{"compound": "SrZrPI", "space_group": "R3m, no. 160", "system": "Sr-site Ca, substituted fraction x = 1/7", "method": "OFR2", "remark": "doubtful: it includes the strain energy of another functional's geometry", "substitution energy [eV]": 0.03}